Calculated properties

DFT-r2SCAN gives Li₂BaGa₂O₂N₂ (P4₂/m, #84) a theoretical density of 5.24 g/cm³, a decomposition energy (negative if stable) of 51 meV atom⁻¹ and a cohesive energy per atom of 4.42 eV/atom.
r²SCAN+rVV10 predicts that HgZn₃BeSe₅ (P1, #1) has a theoretical density of 5.92 g/cm³, a decomposition energy (negative if stable) of 17 meV atom⁻¹ and a cohesive energy per atom of 3.02 eV/atom.